First-principles data

Crystal	Space group	System	Functional	Remark	Dissolution energy of Rh from bulk Rh (Hf-rich) [eV]	Dissolution energy of Rh from bulk Rh (N-rich) [eV]
HfN	Fm-3m	Rh_N, rich limits set by the pure elements or spontaneous vacancies, ignoring other compounds	r²SCAN	not checked against measurements	2.81	3.69